At the r2SCAN+rVV10 level, the ligand transfer O* + TiF4 → O-TiF3* + F*, which hands F to a top Hf atom (originally bonded to 5 O) on uncovered amorphous HfO₂ surface (1.19 nm² cell) (remark: one patch of a glass that a learned potential made) shows a F-Hf separation at the saddle point (bond formed in the reaction) of 1.94 Å, a Ti-O separation at the saddle point (bond formed in the reaction) of 1.88 Å, a r(Ti-F) at the TS, bond broken of 2.76 Å and a lower bound on the imaginary frequency of the transition state of 46 cm-1.